Q: What does r²SCAN give for BMg2Rh4Zn2 (I4/mmm, no. 139)?
A: The reflectance (450 nm) is 46 %, the reflectance (550 nm) is 46 %, the reflectance (633 nm) is 55 % and the reflectance (650 nm) is 57 %.

Task: estimate the r²SCAN result for Co3Ga4Mn (P4/mmm, no. 123).
Answer: resistivity times mean free path along worst axis 28.6 ×10⁻¹⁶ Ω m² and spin polarisation of current 3 %

Q: What does r²SCAN give for BNiW (Pnma, no. 62)?
A: The states at the Fermi level is 0.55 per eV per atom.

Q: What does r²SCAN give for F8Rb2Te (Imm2, no. 44)?
A: The nearest neighbours (Te–F) is 1.93 Å and the nearest neighbours (Rb–F) is 2.72 Å.